Calculated properties

Within DFT-LDA, Ga4B2Sb5P [P1] is found to have an enthalpy of mixing ΔH_mix from the Cc end members Ga₂BP₃ and Ga₂BSb₃ of 39.35 meV per atom.